DFT results

| Formula | System | Functional | Remark | Result |
|---|---|---|---|---|
| amorphous InGaZnO4 | O atom (neighbours Ga at 1.93 Å (which has 6 O), In at 2.16 Å (5 O), In at 2.19 Å (5 O)), defect-free, quenched sample 4, 1 eV broadening, energy scale calibrated to ZnO's measured peak | r²SCAN with a full core hole | such values missed their lab check; a learned potential made the glass | oxygen K-edge photoabsorption onset (defined by σ reaching 0.25 Mb) 531.48 eV; spectral centroid E$_{c}$ of the oxygen K-edge absorption in the range 528 to 548 eV 538.26 eV; energy position of peak 1 of 3 in the O K-edge X-ray absorption near-edge structure 532.8 eV; O K-edge XAS peak position (peak 2 of 3) 534.5 eV; O K-edge XAS peak energy E$_{peak}$ (3rd of 3) 538.8 eV |
| amorphous-phase In$_{2}$O$_{3}$ | O atom (neighbours In at 2.07 Å (which has 5 O), In at 2.08 Å (6 O), In at 2.10 Å (5 O); 2.94 Å from the defect) at an O vacancy (charge +2; the missing O was bonded to 3 In; nearest metals In at 2.4 Å, In at 2.6 Å, In at 2.8 Å, In at 3.8 Å and In at 3.9 Å), 1 eV broadening, energy scale calibrated to ZnO's measured peak | LAK with a full core hole on r²SCAN geometries | such values missed their lab check; a learned potential made the glass | oxygen K-edge photoabsorption onset (defined by σ reaching 0.25 Mb) 530.82 eV; spectral centroid E$_{c}$ of the oxygen K-edge absorption in the range 528 to 548 eV 538.19 eV; energy position of peak 1 of 3 in the O K-edge X-ray absorption near-edge structure 532.6 eV; O K-edge XAS peak position (peak 2 of 3) 535.3 eV; O K-edge XAS peak energy E$_{peak}$ (3rd of 3) 539.6 eV |
| amorphous 1:1:2 indium-gallium-zinc oxide | O atom (neighbours Ga at 1.83 Å (which has 4 O), Zn at 2.16 Å (5 O), Zn at 2.18 Å (5 O), In at 2.19 Å (5 O); 3.35 Å from the defect) at an O vacancy (charge +2; the missing O was bonded to 2 In and 2 Zn; nearest metals Zn at 1.7 Å, In at 2.6 Å, Ga at 3.0 Å, Zn at 3.1 Å and Zn at 3.2 Å), 1 eV broadening, energy scale calibrated to ZnO's measured peak | r²SCAN with a full core hole | such values missed their lab check; a learned potential made the glass; includes a lasting rearrangement of the glass | oxygen K-edge photoabsorption onset (defined by σ reaching 0.25 Mb) 531.78 eV; spectral centroid E$_{c}$ of the oxygen K-edge absorption in the range 528 to 548 eV 538.32 eV; energy position of peak 1 of 3 in the O K-edge X-ray absorption near-edge structure 534.8 eV; O K-edge XAS peak position (peak 2 of 3) 542.7 eV; O K-edge XAS peak energy E$_{peak}$ (3rd of 3) 544.9 eV |
| amorphous-phase Ga$_{2}$O$_{3}$ | O atom (neighbours Ga at 1.94 Å (which has 5 O), Ga at 2.01 Å (5 O), Ga at 2.04 Å (6 O), Ga at 2.04 Å (5 O)), defect-free, quenched sample 4, 1 eV broadening, energy scale calibrated to ZnO's measured peak | LAK with a full core hole on r²SCAN geometries | such values missed their lab check; a learned potential made the glass | oxygen K-edge photoabsorption onset (defined by σ reaching 0.25 Mb) 532.60 eV; spectral centroid E$_{c}$ of the oxygen K-edge absorption in the range 528 to 548 eV 539.09 eV; energy position of peak 1 of 2 in the O K-edge X-ray absorption near-edge structure 534.5 eV; O K-edge XAS peak position (peak 2 of 2) 541.4 eV |
| amorphous 1:3:6 indium-gallium-zinc oxide | O atom (neighbours Ga at 1.82 Å (which has 4 O), Zn at 1.97 Å (5 O), In at 2.03 Å (6 O)), defect-free, quenched sample 4, 1 eV broadening, energy scale calibrated to ZnO's measured peak | LAK with a full core hole on r²SCAN geometries | such values missed their lab check; a learned potential made the glass | oxygen K-edge photoabsorption onset (defined by σ reaching 0.25 Mb) 531.89 eV; spectral centroid E$_{c}$ of the oxygen K-edge absorption in the range 528 to 548 eV 538.62 eV; energy position of peak 1 of 2 in the O K-edge X-ray absorption near-edge structure 534.0 eV; O K-edge XAS peak position (peak 2 of 2) 536.4 eV |
| amorphous 2:1:2 indium-gallium-zinc oxide | O atom (neighbours Zn at 1.88 Å (which has 3 O), Zn at 1.94 Å (4 O), In at 2.03 Å (6 O); 3.02 Å from the defect) at an O vacancy (charge 0; the missing O was bonded to 1 In and 3 Zn; nearest metals Zn at 1.5 Å, Zn at 1.6 Å, In at 2.0 Å, Zn at 3.1 Å and Ga at 3.6 Å), 1 eV broadening, energy scale calibrated to ZnO's measured peak | r²SCAN with a full core hole | such values missed their lab check; a learned potential made the glass | oxygen K-edge photoabsorption onset (defined by σ reaching 0.25 Mb) 531.55 eV; spectral centroid E$_{c}$ of the oxygen K-edge absorption in the range 528 to 548 eV 538.55 eV; energy position of peak 1 of 3 in the O K-edge X-ray absorption near-edge structure 533.8 eV; O K-edge XAS peak position (peak 2 of 3) 537.4 eV; O K-edge XAS peak energy E$_{peak}$ (3rd of 3) 546.3 eV |
| amorphous 5:1:3 indium-gallium-zinc oxide | O atom (neighbours Zn at 1.96 Å (which has 4 O), Zn at 2.02 Å (5 O), In at 2.13 Å (6 O), In at 2.16 Å (6 O)), defect-free, quenched sample 2, 1 eV broadening, energy scale calibrated to ZnO's measured peak | LAK with a full core hole on r²SCAN geometries | such values missed their lab check; a learned potential made the glass | oxygen K-edge photoabsorption onset (defined by σ reaching 0.25 Mb) 531.91 eV; spectral centroid E$_{c}$ of the oxygen K-edge absorption in the range 528 to 548 eV 538.41 eV; energy position of peak 1 of 2 in the O K-edge X-ray absorption near-edge structure 535.3 eV; O K-edge XAS peak position (peak 2 of 2) 537.4 eV |
| amorphous 5:1:6 indium-gallium-zinc oxide | O atom (neighbours Zn at 1.96 Å (which has 4 O), Zn at 1.99 Å (5 O), Zn at 2.07 Å (4 O), In at 2.18 Å (5 O)), defect-free, quenched sample 4, 1 eV broadening, energy scale calibrated to ZnO's measured peak | r²SCAN with half a core hole | such values missed their lab check; a learned potential made the glass | oxygen K-edge photoabsorption onset (defined by σ reaching 0.25 Mb) 531.61 eV; spectral centroid E$_{c}$ of the oxygen K-edge absorption in the range 528 to 548 eV 538.83 eV; energy position of peak 1 of 3 in the O K-edge X-ray absorption near-edge structure 535.6 eV; O K-edge XAS peak position (peak 2 of 3) 541.1 eV; O K-edge XAS peak energy E$_{peak}$ (3rd of 3) 545.9 eV |
| amorphous In-Ga-Zn oxide (In:Ga:Zn = 1:3:2) | O atom (neighbours Ga at 1.86 Å (which has 4 O), Ga at 1.88 Å (4 O), Zn at 1.95 Å (4 O); 2.39 Å from the defect) at an O vacancy (charge 0; the missing O was bonded to 2 In, 1 Ga and 1 Zn; nearest metals In at 1.8 Å, In at 1.9 Å, Ga at 2.2 Å, Zn at 2.5 Å and Ga at 3.6 Å), 1 eV broadening, energy scale calibrated to ZnO's measured peak | r²SCAN with half a core hole | such values missed their lab check; a learned potential made the glass | oxygen K-edge photoabsorption onset (defined by σ reaching 0.25 Mb) 532.70 eV; spectral centroid E$_{c}$ of the oxygen K-edge absorption in the range 528 to 548 eV 539.28 eV; energy position of peak 1 of 3 in the O K-edge X-ray absorption near-edge structure 536.1 eV; O K-edge XAS peak position (peak 2 of 3) 539.8 eV; O K-edge XAS peak energy E$_{peak}$ (3rd of 3) 542.5 eV |
| amorphous In-Zn oxide (In:Zn = 1:3) | O atom (neighbours In at 2.13 Å (which has 6 O), In at 2.15 Å (6 O), In at 2.16 Å (6 O), Zn at 2.28 Å (3 O); 3.62 Å from the defect) at an O vacancy (charge 0; the missing O was bonded to 1 In and 3 Zn; nearest metals Zn at 1.7 Å, Zn at 1.9 Å, In at 2.2 Å, Zn at 2.4 Å and Zn at 3.1 Å), 1 eV broadening, energy scale calibrated to ZnO's measured peak | LAK with a full core hole on r²SCAN geometries | such values missed their lab check; a learned potential made the glass; it may ionize in a larger cell | oxygen K-edge photoabsorption onset (defined by σ reaching 0.25 Mb) 531.53 eV; spectral centroid E$_{c}$ of the oxygen K-edge absorption in the range 528 to 548 eV 538.17 eV; energy position of peak 1 of 3 in the O K-edge X-ray absorption near-edge structure 534.0 eV; O K-edge XAS peak position (peak 2 of 3) 538.1 eV; O K-edge XAS peak energy E$_{peak}$ (3rd of 3) 545.2 eV |
| amorphous 1:1:4 indium-gallium-zinc oxide | O atom (neighbours Zn at 1.92 Å (which has 4 O), Zn at 1.95 Å (4 O), In at 2.15 Å (6 O); 2.3 Å from the defect) at an O vacancy (charge +2; the missing O was bonded to 2 In, 1 Ga and 1 Zn; nearest metals In at 1.9 Å, Zn at 2.0 Å, Ga at 2.4 Å, In at 2.6 Å and Zn at 3.2 Å), 1 eV broadening, energy scale calibrated to ZnO's measured peak | LAK with a full core hole on r²SCAN geometries | such values missed their lab check; a learned potential made the glass | oxygen K-edge photoabsorption onset (defined by σ reaching 0.25 Mb) 531.34 eV; spectral centroid E$_{c}$ of the oxygen K-edge absorption in the range 528 to 548 eV 538.26 eV; energy position of peak 1 of 3 in the O K-edge X-ray absorption near-edge structure 532.8 eV; O K-edge XAS peak position (peak 2 of 3) 541.8 eV; O K-edge XAS peak energy E$_{peak}$ (3rd of 3) 546.9 eV |
| amorphous 2:1:1 indium-gallium-zinc oxide | O atom (neighbours Ga at 1.84 Å (which has 4 O), Zn at 1.92 Å (4 O), In at 2.17 Å (6 O), In at 2.59 Å (5 O); 2.63 Å from the defect) at an O vacancy (charge 0; the missing O was bonded to 2 In and 1 Ga; nearest metals In at 1.6 Å, In at 1.8 Å, In at 2.7 Å, Ga at 2.8 Å and Ga at 3.4 Å), 1 eV broadening, energy scale calibrated to ZnO's measured peak | r²SCAN with a full core hole | such values missed their lab check; a learned potential made the glass | oxygen K-edge photoabsorption onset (defined by σ reaching 0.25 Mb) 531.74 eV; spectral centroid E$_{c}$ of the oxygen K-edge absorption in the range 528 to 548 eV 538.62 eV; energy position of peak 1 of 3 in the O K-edge X-ray absorption near-edge structure 533.6 eV; O K-edge XAS peak position (peak 2 of 3) 535.8 eV; O K-edge XAS peak energy E$_{peak}$ (3rd of 3) 543.5 eV |